DFT results

Calculations on the etch step *TiF3 + HF(g) → *TiF3-F + H (on 1 O), where F is shared with Ti, Sr and Sr (HF splitting its H-F bond; once the site has reacted with 3 HF) on bare tetragonal SrTiO3(001), TiO2-ended (1.21 nm² cell) with rev-vdW-DF2//r2SCAN+rVV10 (remark: not checked against measurements) yield an adsorption energy before reaction (negative if bound) of -0.87 eV.
Calculations on an O atom (bonded to 2 Ga and 1 Zn at 1.85 to 1.96 Å) in amorphous phase of In-Ga-Zn-O with 1:3:6 cation stoichiometry (defect-free, melt-quenched sample 5) with r2SCAN with semicore states (remark: such values missed their lab check; a learned potential made the glass) yield a quadrupole coupling C_Q of ¹⁷O of 4.55 MHz.
Calculations on boron incorporated on the aluminum sublattice complexed with boron incorporated on the aluminum sublattice (B_Al–B_Al) in wurtzite AlN (#186) (charge -1, spin 1/2, about C1 symmetry, nucleus: B with 3 N at 1.58 to 1.59 Å, part of the defect and with the most spin) with PBEsol on HSE06 geometries (remark: this charge is never the stable one) yield an isotropic ¹¹B hyperfine coupling a of 78.4 MHz, an axial ¹¹B hyperfine coupling b (A∥ = a + 2b) of 29.2 MHz, a quadrupole coupling eQVzz/h of ¹¹B of 0.34 MHz and a net spin on the atom (in its Voronoi cell) of 0.419 electrons.
Calculations on vanadium (V, which isn't a vacancy) on Al's site in In3AlAs4 (P-43m) (an ordered alloy) with HSE06 yield a distance from the V atom to its nearest neighbour, As (charge 0) of 2.50 Å and a displacement of the V atom from the lattice site (charge 0) of 0.01 Å.
With rev-vdW-DF2, we obtain for Ru(cymene)(chd) adsorbed on Ru(10-15) precovered with 11.8 H per nm² (1.69 nm² cell, chd: 1,3-cyclohexadiene, cymene: p-cymene) (remark: an adsorbate's ring lies on the surface, and has nearly left its metal; an adsorbed state may be short-lived; it may split as it lands) a shortest bond from adsorbate Ru to surface Ru of 2.51 Å, a shortest bond from adsorbate C to surface Ru of 2.13 Å, a longest C-C bond length within the adsorbate of 1.55 Å, a longest Ru-C bond length within the adsorbate of 2.37 Å and a Ru-H bond length within the adsorbate of 1.97 Å.
Calculations on the band of the Si-N stretch of NH2 bonded to Si (mixed with the motion of the slab's own bonds; 6 modes per cell) at the reacting site after the step N-H* + MoF6 → N-MoF5* + HF on (0001)-oriented β-Si3N4 with 6.0 NH2 and 6.0 NH surface species per nm² (computational cell 1.5 nm² in area) with r2SCAN+rVV10 (remark: such values missed their lab check in r2SCAN+rVV10; other bonds also changed, which the equation doesn't show; the product may have lower forms) yield a harmonic wavenumber of the band's lowest mode of 850 cm-1, a harmonic wavenumber of the band's highest mode of 896 cm-1, a harmonic wavenumber (as seen by a field normal to the surface) of 878 cm-1 and a harmonic wavenumber (as seen by a field parallel to the surface) of 868 cm-1.
Calculations on Ge migration by the vacancy mechanism in RhSi (Pnma) (on Si's site, paired with a vacancy of Si, axes b < a < c) with r²SCAN (remark: this method missed its lab check) yield an activation energy of diffusion at a fixed vacancy concentration of 0.98 eV.
Calculations on an N atom (bonded to 2 C and Zr; one of 2 alike) of intact adsorbed ZrCp(NMe2)3 on F-covered Si(100)-p(2×1) with all dimers doubly occupied (one F per dimer Si) (adsorbate coverage of 0.85 per nm²) with r2SCAN on r2SCAN+rVV10 geometries (remark: at best metastable, as a reacted form is lower) yield a Bader charge of N (ground state) of -1.28 e, a Bader charge of N (with the core hole, counting its charge) of -1.20 e, an adsorbate's gain of Bader electrons with the core hole (which overstates the charge transfer) of 0.12 and a range of the initial-state N 1s shifts over the like atoms (highest less lowest) of 0.29 eV.
With r²SCAN, we obtain for a Zn atom (with a share of the trapped electrons; neighbours O at 1.99, 2.10 and 2.35 Å; nearest metal Ga at 2.37 Å; 3.24 Å from the defect) at an O vacancy holding one H (charge -1; as H on metal; the missing O was bonded to 2 Ga and 2 Zn; nearest metals Ga at 1.6 Å, Ga at 2.1 Å, Zn at 2.4 Å, Zn at 3.3 Å and Zn at 3.4 Å) in non-crystalline Ga-Zn oxide of metal composition Ga:Zn = 2:1 (remark: not checked against measurements; a learned potential made the glass; metals trap two of the electrons; includes a lasting rearrangement of the glass; without the cell's charged background, about 0.2 eV higher per unit of positive charge; with the core hole its sign may differ) an initial-state Zn 1s binding-energy shift (relative to its element's mean in the defect-free film) of 0.72 eV and an initial-state Zn 1s binding-energy shift (relative to the same atom without the defect) of 0.36 eV.
Calculations on a surface Ti atom (bonded to 5 N and H; 0.2 Å below the adsorbate-free surface's top heavy atom) beside the adsorbed product of the step Ta(NtBu)(NEt2)3 → Ta(NtBu)(NEt2)2* + NEt2* on bare, unpassivated (100) TiN (adsorbate coverage of 0.86 per nm²) with PBEsol ΔSCF on r2SCAN+rVV10 geometries (remark: its lab check passed, but had no case like this; its calibration, in a metal, may not carry over; the product may have lower forms) yield a core-level Ti 2p3/2 binding energy (from the Fermi level, calibrated to one measured line) of 454.71 eV.
Calculations on one Zr atom on suspended single-layer 1H-MoSe2 with one O substituting for Se on the upper side (at its energetically most favourable site) with r2SCAN+rVV10 (remark: a lower state that displaces an atom of the sheet isn't counted) yield a shortest Zr-Mo distance of 2.62 Å.
Calculations on the reaction N2H4* + F* → NH2NH* + HF* on Ir(211) precovered with 12.8 F per nm² (slab area 1.09 × 10⁻¹⁴ cm² per cell) with RPBE//rev-vdW-DF2 (remark: the layer rearranges into a higher form than its reference, and a lower one may exist; it binds differently on the clean surface) yield an energy of the transition state less that on the clean surface, both relative to the gas of 0.78 eV.
Calculations on Ge_i diffusion in zincblende ZnS (#216) (path: the lowest for long-range travel, charge 0) with DD-r2SCAN (remark: a rival form or path lies close; not checked against measurements) yield a lowest principal value of the saddle's elastic dipole less the ground state's orientation average (positive if it expands the crystal) of -8.1 eV, a middle principal value of the saddle's elastic dipole less the ground state's orientation average (positive if it expands the crystal) of -2.2 eV and a highest principal value of the saddle's elastic dipole less the ground state's orientation average (positive if it expands the crystal) of 3.7 eV.
Calculations on the reaction Cu(py)2* + I* → Cu vacancy + CuI(py)2(g) (py = pyridine) at a top Cu atom (originally bonded to 3 I) on CuI(110) surface (periodic surface cell, 1.52 nm² in area) with HSE06-D3(BJ)//r2SCAN+rVV10 (remark: not checked against measurements; a state may be metastable; crowded by its periodic images; includes a rearrangement of the surface; the vacancy's form may be peculiar to r2SCAN+rVV10) yield a desorption energy of the etch product of 3.64 eV.
With r2SCAN+rVV10//rev-vdW-DF2, we obtain for Mo(CH2CHCH2)4(a) → Mo(CH2CHCH2)3(a) + CH2CHCH2(a) on Mo(110) precovered with 9.1 × 10¹⁴ NH/cm² (slab area 1.75 × 10⁻¹⁴ cm² per cell) (remark: the same calculation in rev-vdW-DF2 missed its lab check on clean surfaces' barriers; the layer rearranges into a higher form than its reference, and a lower one may exist; the layer has a lower arrangement that the search missed) an activation barrier from the adsorbed reactant of 0.55 eV.
Calculations on Hf0.5Zr0.5O2 (polar orthorhombic, No. 29) doped with La and W on 6.25% and 3.12% of the cation sites respectively (zero external stress, random alloy modelled by one Zr15Hf14La2WO64 SQS) with r2SCAN+rVV10 yield an effective coordination number of W of 6.0, a mean bond length of W of 1.959 Å, an effective coordination number of O of 3.3 and a mean bond length of O of 2.134 Å.